Calculations on the (100) surface plane of orthorhombic BeCdSe2 (Pmn21) (film 5.8 angstroms in thickness) with HSE06 hybrid DFT yield an ionization potential of 6.47 eV.
With r2SCAN meta-GGA, we obtain for Mo substituting for La (site 1 of 2) in La2W2O9 (P-1) (1 in 4) a computed E_LUMO − E_HOMO of 1.329 eV.
With PET-MAD-S 1.6 (machine-learned potential), we obtain for the neutral N interstitial (N_i) in tetragonal CaCo2GeSi (I4mm) (25-atom cell, μ_i = μ_i(pure element)) a formation energy E_f of -0.19 eV.
With HSEsol, we obtain for In substituting for Sn (site 1 of 4) in SrY2Sn9 (P4/mmm) (1 in 18) a mean density of states in a window of roughly ±0.4 eV centred on E_F of 0.386 states/eV per atom.